DFT results

compound	symmetry	case	functional	remark	vibrational frequency below which modes carry 50% of the phonon heat flux [THz]	mean free path below which phonons carry 50% of the heat [nm]
4H-SiC	P6_3mc	germanium substitutional on carbon, polytype 4H, h-type C site, defect charge +2, unpaired electrons: 2, carrier scattering omitted, 1E20 defects/cm3, temperature 300 K, relaxation-time approx.	r2SCAN + T-matrix and Boltzmann transport	this method missed its lab check on dopants that give free carriers; the defect's scattering is probably a little low; leaves out scattering by the defect's spin or reorientation; rough, as its electronic state depends on the k-points; the force constants are rough; sensitive to a small gap between the defect's levels	2.2	1500
C	Fd-3m	Cd on C's site, charge -2, no free-carrier scattering, 1e20 defects/cm³, 300 K, relaxation-time approximation	r2SCAN + T-matrix and Boltzmann transport	this method missed its lab check on dopants that give free carriers	12	140
ZnInGaO4	R3m	aluminum substitutional on indium, single-mode relaxation time approximation, ordered lattice, neutral defects, n_def = 1e20 cm⁻³, T = 300 K	HSE06 (partly with r2SCAN force constants) + T-matrix and Boltzmann transport	the same calculation in r2SCAN missed its lab check; the real, disordered material conducts heat much less well	1.7	180
c-BAs	-	silicon interstitial, BTE-RTA, T = 300 K, q = +2, n_def = 1e20 cm⁻³, carrier-phonon scattering not included	PBEsol (partly with r2SCAN force constants) + T-matrix and Boltzmann transport	the same calculation in r2SCAN missed its lab check on dopants that give free carriers; from a small supercell, whose images affect the defect strongly	1.9	930
bixbyite In2O3	-	phosphorus substitutional on oxygen, q = +1, P relaxed off-site, no electron–phonon scattering, defect density 1e20 cm⁻³, T = 300 K, relaxation time approximation	PBEsol (partly with r2SCAN force constants) + T-matrix and Boltzmann transport	the same calculation in r2SCAN missed its lab check on dopants that give free carriers; the defect's scattering is probably a little low	1.2	170
monoclinic ZrO2	-	magnesium substitutional on zirconium, BTE-RTA, T = 300 K, q = -2, n_def = 1e20 cm⁻³, carrier-phonon scattering not included	PBEsol (partly with r2SCAN force constants) + T-matrix and Boltzmann transport	the same calculation in r2SCAN missed its lab check on dopants that give free carriers; the defect's scattering is probably a little low; the host's anharmonic force constants fit less well than usual	2.7	22
AlN	-	chlorine substitutional on nitrogen, BTE-RTA, T = 300 K, q = +2, n_def = 1e20 cm⁻³, carrier-phonon scattering not included	PBEsol (partly with r2SCAN force constants) + T-matrix and Boltzmann transport	the same calculation in r2SCAN missed its lab check on dopants that give free carriers; the defect's scattering is probably a little low	3.1	680
β-Ga2O3	C2/m	phosphorus substitutional on oxygen, P off-center from the threefold O site adjoining two tetrahedrally coordinated Ga, charge state -1, 1×10²⁰ defects cm⁻³, 300 K, BTE-RTA excluding scattering by free carriers	r2SCAN + T-matrix and Boltzmann transport	this method missed its lab check on dopants that give free carriers; the defect's scattering is probably a little low	2.0	77